First-principles data

| Compound | Symmetry | System | Functional | Remark | Result |
|---|---|---|---|---|---|
| Ti2NbVN4 | C2/m | - | PET-MAD-S 1.6 (machine-learned potential) | without LO-TO splitting | highest Γ-point phonon frequency 604 cm⁻¹ |
| Fe2HfSi2 | Pbcm | - | GGA-PBE | - | V/N 13 Å^3/atom |
| Mo4S5Se3 | Pm | biaxial ε∥ = -1.6%, (001) plane | PET-MAD-S 1.6+D3(BJ) (machine-learned potential) | - | V/N 18 Å^3/atom |
| InGaSe2 | R3m | - | PBE+D3(BJ) | - | electron effective mass m* 0.08 m_0 |
| MnPd2Sb | P4/mmm | FM spin arrangement | PW91 | doubtful: it includes the strain energy of another functional's geometry | E_f -0.3 eV per atom |
| B2 MgLi | Pm-3m | - | SevenNet-0 (machine-learned potential) | - | V/N 20 Å^3/atom |
| HfTi2N3 | P-3m1 | +1.6% biaxial strain in the (11-20) plane, other dimensions held | GGA-PBEsol | - | average nearest-neighbor distance 2.160 Å; minimum distance from Hf to its nearest neighbors 2.214 Å; maximum distance from Hf to its first-shell neighbors 2.226 Å |
| W2CrO9 | Cmmm | - | GGA-PBE | - | average DOS within approximately ±0.4 eV of the Fermi level 0.234 states/eV per atom |